Computed values

Formula & Symmetry & Method & Calculated lowest direct bandgap [eV] & expt. \\
\hline
geikielite (MgTiO3) & R-3 & B3PW91 & 5.613 & band gap = 3.7 eV (geikielite) \\